Calculated properties

rev-vdW-DF2 predicts that GaInAl₂PSb₃ in Amm2, orthorhombic (remark: doubtful: it includes the strain energy of another functional's geometry) has an energy relative to the composition-weighted average of In₃GaPSb₃ and Al₃GaPSb₃ in their Amm2 forms of 18.44 meV atom⁻¹.